Calculated properties

[r2SCAN-D4/SMD//B3LYP-D4] breaking of the Si-N bond by OH⁻(aq) in SiN_x modeled as the cluster Si(NHSiH3)3-NH2, 3 further explicit waters, etchant at 1 mol/L, associative path (remark: this method missed its lab check; ωB97M-V's Si-N barriers are far below those from measured etch rates): Gibbs energy barrier at 25 °C (largest rise from the reactants or any minimum reached first) = 50.5 kJ/mol, log10 of the Eyring rate per bond in s⁻¹ (25 °C, 1 mol/L of etchant) = 3.9
[r²SCAN] 4H-CSi, Mg-on-Si substitution, in its lowest form at each charge (remark: not checked against measurements): lowest principal value of the elastic dipole (positive if it expands the crystal) (charge -2, Fermi level at the valence band top) = 9.2 eV, middle principal value of the elastic dipole (positive if it expands the crystal) (charge -2, Fermi level at the valence band top) = 9.2 eV, highest principal value of the elastic dipole (positive if it expands the crystal) (charge -2, Fermi level at the valence band top) = 15.4 eV